An O atom (bonded to C) of intact adsorbed Co(CO)3(NO) on OH-terminated m-HfO$_{2}$(-111) (terminal OH: 2.3 nm⁻², bridging OH: 2.3 nm⁻²) (coverage = 0.76/nm2) was studied in r²SCAN+rVV10 (remark: a bond of the surface opens), where its bond length O-C equals 1.14 Å and its height above the adsorbate-free surface's top heavy atom equals 4.2 Å.